Calculated properties

Calculations on a Pt vacancy (VPt) in Pt₂Si (space group I4/mmm, tetragonal) with r2SCAN + transition-state theory with r2SCAN vibrations (remark: this method missed its lab check on diffusion in compounds) yield a log10 D_defect (cm²/s) at 300 °C, in-plane (⊥ c) of -13.0.

With PBEsol + transition-state theory with r2SCAN vibrations, we obtain for the Ni adatom on Al/Ni-terminated D513 Ni2Al3(11-20) (ideal cut) (remark: the same calculation in r2SCAN missed its lab check on pure metals' adatoms; this ideal face wouldn't be stable in equilibrium) a log10 of the defect diffusion coefficient in cm²/s at 300 °C perpendicular to [001] of -24.9, a log₁₀ δD (surface mass transport, cm³/s, 100 °C, across [001], stoichiometric) of -49.8, a log₁₀ δD (surface mass transport, cm³/s, 300 °C, across [001], stoichiometric) of -35.6 and a log₁₀ δD (surface mass transport, cm³/s, 400 °C, across [001], stoichiometric) of -31.7.